Calculated properties

Task: estimate the r²SCAN+rVV10 with HSE06 band edges result for Eu on Sc's site in Sc2GeSe4 (Fd-3m).
Answer: (0/−) thermodynamic transition level above the valence band edge 0.19 eV and (0/−) thermodynamic transition level below the conduction band edge 1.06 eV

Q: What does r²SCAN with HSE06 band edges give for In vacancy in In2O3 (Pbcn) (remark: further charges may be stable)?
A: The (−/3−) thermodynamic transition level above the valence band edge is 2.01 eV and the (−/3−) thermodynamic transition level below the conduction band edge is 0.46 eV.

Task: estimate the DD-RSH-CAM result for Ag on the Mg site in Ag$_{2}$MgGeO$_{4}$ (I$\bar{4}$) (remark: further charges may be stable).
Answer: (0/−) thermodynamic transition level above the valence band edge 2.06 eV and (0/−) thermodynamic transition level below the conduction band edge 1.34 eV

Task: estimate the PBE0 result for the complex formed by H at an interstitial site and B on the N site in hexagonal BN.
Answer: (+/0) thermodynamic transition level above the valence band edge 1.29 eV and (0/−) thermodynamic transition level above the valence band edge 3.17 eV